Computed values

B1 MgO, Va_Mg-Al_Mg associate, charge 0, spin 1/2, about Cs symmetry, nucleus: Al with 6 O at 1.91 to 2.06 Å, part of the defect, 3.58 Å from the atom with the most spin
functional: HSE06
remark: HSE06, which gave the structure, may spread the hole too far; its structure isn't quite that of the measured centre; the isotropic part lacks core polarization
²⁷Al isotropic hyperfine coupling constant: -0.96 MHz
b(²⁷Al) = (A∥ − A_iso)/2: 0.37 MHz

amorphous In-Zn oxide (In:Zn = 1:3), In atom (bonded to 5 O at 2.06 to 2.24 Å), defect-free, quenched sample 6
functional: r2SCAN with semicore states
remark: such values missed their lab check, which had only other elements; a learned potential made the glass
indium-115 quadrupolar coupling C_Q: -241 MHz

Si in Fd-3m, N on Si's site at the perfect screw dislocation, Burgers vector 1/2⟨110⟩, line along ⟨110⟩, core structure: glide set, reconstructed with a double period, one defect per 15.4 Å of line
functional: r2SCAN
shortest bond length of N at the dislocation core in the 0 charge state: 1.80 angstrom
Löwdin charge on N at the dislocation core in charge state 0: -0.88 e
Hirshfeld μ(N), core site, charge state 0: 0.02 μ_B
distance of the lowest-energy site from the dislocation core centre, charge state 0: 1.1 angstrom
Voronoi excess volume, before segregation, of its most favourable core site at charge 0: 4.5 %

Cl diffusion in bulk fcc Rh
functional: RPBE
remark: the same calculation in r2SCAN missed its lab check
Em of the substitutional Cl–Rh vacancy pair: 2.13 eV
migration barrier of the Cl interstitial or interstitialcy: 1.23 eV